Mg2HfNi(010) surface (Cmcm), slab: large by RPBE -> hydrogen adsorption energy calculated with the RPBE functional -0.26 eV, RPBE adsorption energy of CO -0.45 eV, RPBE adsorption energy of H relative to that of CO 0.18 eV
Fe3Al3Si2(10-1) surface (P-1) by RPBE -> hydrogen adsorption energy calculated with the RPBE functional -0.54 eV, RPBE adsorption energy of NH2 -0.69 eV, RPBE adsorption energy of H relative to that of NH2 0.15 eV
CaSnAs2(10-14) surface (R-3m) by RPBE -> hydrogen adsorption energy calculated with the RPBE functional 0.00 eV
Mn6Ge (C2/m), (001) surface by RPBE (remark: relaxed again to a volume 10% smaller than its try's) -> hydrogen adsorption energy calculated with the RPBE functional -0.33 eV, nitrogen adsorption energy calculated with the RPBE functional -1.51 eV, DFT-RPBE ΔΔE_ads(H − N) 1.18 eV
Sc3Hf4TaN8(01-12) surface (R-3m) by RPBE -> hydrogen adsorption energy calculated with the RPBE functional -0.47 eV
Ag2In8SbAs6Te3(010) surface (C2), slab: large by RPBE -> hydrogen adsorption energy calculated with the RPBE functional 0.04 eV, chlorine adsorption energy calculated with the RPBE functional -0.37 eV, DFT-RPBE ΔΔE_ads(H − Cl) 0.41 eV
Ta16Au3C8Sb3(010) surface (Imm2), slab: large by RPBE -> hydrogen adsorption energy calculated with the RPBE functional 0.51 eV
Nb5N6(10-12) surface (P63/mcm) by RPBE -> hydrogen adsorption energy calculated with the RPBE functional -0.57 eV, RPBE adsorption energy of OH -1.56 eV, RPBE adsorption energy of H relative to that of OH 1.00 eV
NiScTe2 (Pmna), (010) surface, slab: large by RPBE -> hydrogen adsorption energy calculated with the RPBE functional 0.26 eV, RPBE adsorption energy of CO -0.01 eV, RPBE adsorption energy of H relative to that of CO 0.28 eV
Mg8TiHg7 (I4/mmm), (111) surface by RPBE -> hydrogen adsorption energy calculated with the RPBE functional -0.44 eV
TiZnGe(112) surface (I4/mmm), slab: large by RPBE -> hydrogen adsorption energy calculated with the RPBE functional -0.27 eV, nitrogen adsorption energy calculated with the RPBE functional -0.12 eV, DFT-RPBE ΔΔE_ads(H − N) -0.15 eV
Ta2AuB(010) surface (Cmcm), slab: large by RPBE -> hydrogen adsorption energy calculated with the RPBE functional 0.01 eV
Pd5Be4P(100) surface (P4/mmm) by RPBE -> hydrogen adsorption energy calculated with the RPBE functional -0.40 eV, sulfur adsorption energy calculated with the RPBE functional -1.82 eV, DFT-RPBE ΔΔE_ads(H − S) 1.42 eV
Co7Ge2Si16(0001) surface (R-3m), slab: large by RPBE -> hydrogen adsorption energy calculated with the RPBE functional -0.30 eV, sulfur adsorption energy calculated with the RPBE functional -0.31 eV, DFT-RPBE ΔΔE_ads(H − S) 0.01 eV
ScNbN2 (R-3m), (10-14) surface by RPBE -> hydrogen adsorption energy calculated with the RPBE functional 0.28 eV
ScGa2Al(0001) surface (P-3m1), slab: large by RPBE -> hydrogen adsorption energy calculated with the RPBE functional 0.10 eV, RPBE adsorption energy of CO -0.75 eV, RPBE adsorption energy of H relative to that of CO 0.85 eV
NiPd4Pt8Al(0001) surface (R-3m) by RPBE -> hydrogen adsorption energy calculated with the RPBE functional -0.40 eV, RPBE adsorption energy of OH 0.84 eV, RPBE adsorption energy of H relative to that of OH -1.24 eV
IrPt8Zn2Al (P4/mmm), (113) surface by RPBE -> hydrogen adsorption energy calculated with the RPBE functional -0.42 eV, RPBE adsorption energy of OH 0.08 eV, RPBE adsorption energy of H relative to that of OH -0.50 eV
MgRh4ZnTe2 (P4mm), (001) surface, slab: large by RPBE -> hydrogen adsorption energy calculated with the RPBE functional -0.33 eV, RPBE adsorption energy of OOH 4.67 eV, RPBE adsorption energy of H relative to that of OOH -4.99 eV
PdSiTe(100) surface (P213) by RPBE -> hydrogen adsorption energy calculated with the RPBE functional -0.15 eV
Ni2RuWRe2O11F(010) surface (Amm2) by RPBE -> hydrogen adsorption energy calculated with the RPBE functional -0.34 eV, RPBE adsorption energy of OH -0.02 eV, RPBE adsorption energy of H relative to that of OH -0.32 eV
MnIr4(001) surface (P21/c) by RPBE -> hydrogen adsorption energy calculated with the RPBE functional -0.21 eV, RPBE adsorption energy of CO -1.63 eV, RPBE adsorption energy of H relative to that of CO 1.42 eV
Ho5Ru2Te2(100) surface (Cmce) by RPBE -> hydrogen adsorption energy calculated with the RPBE functional -0.45 eV, RPBE adsorption energy of CO -0.67 eV, RPBE adsorption energy of H relative to that of CO 0.22 eV
Ac2Pd5Au (P4/mmm), (112) surface by RPBE -> hydrogen adsorption energy calculated with the RPBE functional -0.59 eV, RPBE adsorption energy of OH -0.59 eV, RPBE adsorption energy of H relative to that of OH -0.01 eV
Cu5Sn4(20-1) surface (C2), slab: large by RPBE -> hydrogen adsorption energy calculated with the RPBE functional 0.17 eV, RPBE adsorption energy of CO -0.53 eV, RPBE adsorption energy of H relative to that of CO 0.71 eV
LiPd2ScTe2(0001) surface (R-3m) by RPBE -> hydrogen adsorption energy calculated with the RPBE functional 0.22 eV
Mn2FeN3(001) surface (I4/mmm) by RPBE -> hydrogen adsorption energy calculated with the RPBE functional -0.02 eV, RPBE adsorption energy of OH 0.36 eV, RPBE adsorption energy of H relative to that of OH -0.38 eV
Re2C (P63/mmc), slab: large by RPBE (remark: −0.76 eV on another face) -> hydrogen adsorption energy calculated with the RPBE functional -0.96 eV
NiPt(100) surface (Pmma) by RPBE -> hydrogen adsorption energy calculated with the RPBE functional -0.34 eV, oxygen adsorption energy calculated with the RPBE functional 0.87 eV, DFT-RPBE ΔΔE_ads(H − O) -1.21 eV
VW6MnZn8Al16(001) surface (Pm) by RPBE -> hydrogen adsorption energy calculated with the RPBE functional -0.40 eV
MgRh2Sn2(0001) surface (P-3m1) by RPBE -> hydrogen adsorption energy calculated with the RPBE functional -0.16 eV
orthorhombic TiNiSi (Pnma), (101) surface, slab: large by RPBE -> hydrogen adsorption energy calculated with the RPBE functional -0.79 eV